| compound | space group | system | theory | remark | result |
|---|---|---|---|---|---|
| monoclinic TaSbO₅ | P2/m | +2.4% biaxial strain in the (001) plane, other dimensions held | MACE-MPA-0 (machine-learned potential) | - | total energy per atom referenced to zero strain 23.14 meV per atom; ⟨σ∥⟩ (tension positive) 10.17 GPa |
| MnAu | Pm-3m | +0.5% uniaxial strain along [001] | PET-OMat-S (machine-learned potential) | - | total energy per atom referenced to zero strain 0.037 meV per atom; uniaxial tensile stress (negative in compression) 0.107 GPa |
| α-quartz silica | P3₂21 | +1.6% biaxial strain in the (0001) plane, other dimensions held | r²SCAN | - | total energy per atom referenced to zero strain 1.271 meV per atom; ⟨σ∥⟩ (tension positive) 1.426 GPa |
| Fe8Co7Ni | P4/mmm | +1% biaxial strain in the (001) plane | EAM (force field) | - | total energy per atom referenced to zero strain 0.869 meV per atom; ⟨σ∥⟩ (tension positive) 1.243 GPa |
| AlB2-type hafnium diboride | - | +1.6% uniaxial strain along [0001] | MACE-MPA-0 (machine-learned potential) | - | total energy per atom referenced to zero strain 2.690 meV per atom; uniaxial tensile stress (negative in compression) 5.231 GPa |
| Pb4S3Se | R-3m | -0.8% uniaxial strain along [0001] | PBEsol | - | total energy per atom referenced to zero strain 0.283 meV per atom; uniaxial tensile stress (negative in compression) -0.414 GPa |
| orthorhombic InAlAsBi | Pmm2 | +3.6% shear strain between [010] and [001] | RPBE | - | total energy per atom referenced to zero strain 3.668 meV per atom; shearing stress (τ) 1.011 GPa |
| rhombohedral ScGaN₂ | R3̄m | -0.5% biaxial strain in the (10-10) plane | r²SCAN | - | total energy per atom referenced to zero strain 0.777 meV per atom; ⟨σ∥⟩ (tension positive) -2.209 GPa |
| β-silver telluride | - | -0.8% biaxial strain in the (010) plane | PET-OMat-S (machine-learned potential) | - | total energy per atom referenced to zero strain 0.825 meV per atom; ⟨σ∥⟩ (tension positive) -0.729 GPa |
| aluminum nitride | - | -4.5% biaxial strain in the (11-20) plane, other dimensions held | rSCAN | - | total energy per atom referenced to zero strain 71.02 meV per atom; ⟨σ∥⟩ (tension positive) -26.15 GPa |
| rock-salt calcium sulfide | - | +6.75% shear strain between [110] and [001] | PBE+D2 | - | total energy per atom referenced to zero strain 10.22 meV per atom; shearing stress (τ) 2.119 GPa |
| Fe4Co3Pt | Cmmm | +1% uniaxial strain along [010] | MACE-MPA-0 (machine-learned potential) | - | total energy per atom referenced to zero strain 0.360 meV per atom; uniaxial tensile stress (negative in compression) 0.910 GPa |
| hexagonal KAs₄O₆I | P6/mmm | +0.5% biaxial strain in the (0001) plane | PET-OMat-S (machine-learned potential) | - | total energy per atom referenced to zero strain 0.507 meV per atom; ⟨σ∥⟩ (tension positive) 0.811 GPa |
| monoclinic Ti₄CN₃ | C2/m | +2% biaxial strain in the (010) plane, other dimensions held | MACE-MPA-0 (machine-learned potential) | - | total energy per atom referenced to zero strain 14.83 meV per atom; ⟨σ∥⟩ (tension positive) 11.71 GPa |
| rhombohedral Pd₂Co₃ | R3̄m | +1.6% biaxial strain in the (001) plane, other dimensions held | PET-OMat-S (machine-learned potential) | - | total energy per atom referenced to zero strain 8.556 meV per atom; ⟨σ∥⟩ (tension positive) 6.391 GPa |
| orthorhombic titanium dioxide | Pnma | +2% biaxial strain in the (010) plane | Buckingham (force field) | doubtful: it relaxed to a cell whose proportions differ from the given one's by over 8% | total energy per atom referenced to zero strain 8.532 meV per atom; ⟨σ∥⟩ (tension positive) 4.049 GPa |